First-principles data

Compound & System & Functional & Result \\
\hline
the first transition state in the aqueous cleavage of the Si-H bond of Si(GeH3)2(SiH3)-H (a cluster model of SiGe) by HF2⁻ & 3 further explicit waters, etchant at 1 mol/L, associative path; at this point: Si-F forms and 2 H transfers & ωB97M-V/SMD//B3LYP-D4 & Wiberg bond index (WBI) for the Si-H bond to the departing group 0.92; IAO-derived charge of the silicon center 0.33 e; q_IAO(leaving H) -0.13 e; Wiberg index for the partially formed Si-F bond 0.20 \\
first transition state in the aqueous cleavage of the Si-H bond of SiH2(SiH3)-H (a cluster model of silicon) by OH⁻ & 3 further explicit waters, etchant at 1 mol/L, associative path; at this point: Si-O forms & ωB97M-V/SMD//B3LYP-D4 & Wiberg bond index (WBI) for the Si-H bond to the departing group 0.94; IAO-derived charge of the silicon center 0.44 e; q_IAO(leaving H) -0.15 e; Wiberg index for the partially formed Si-O bond 0.16 \\
second transition state in the aqueous oxidation of the Si-H bond of SiH(GeH3)2-H (a cluster model of SiGe) by HO2⁻ & 3 further explicit waters, etchant at 1 mol/L, multistep oxidation; at this point: H-O forms, Si-H breaks, O-O breaks and H transfer & ωB97M-V/SMD//B3LYP-D4 & Wiberg bond index (WBI) for the Si-H bond to the departing group 0.53; IAO-derived charge of the silicon center 0.64 e; q_IAO(leaving H) -0.16 e \\
second transition state in the aqueous cleavage of the Si-H bond of SiH-H on an edge of a ten-atom cage cut from silicon and capped with H, as on a (100) face (a cluster model of silicon) by F⁻ & 3 further explicit waters, etchant at 1 mol/L, associative path; at this point: Si-H breaks and H transfer & ωB97M-V/SMD//B3LYP-D4 & Wiberg bond index (WBI) for the Si-H bond to the departing group 0.17; IAO-derived charge of the silicon center 0.70 e; q_IAO(leaving H) -0.24 e \\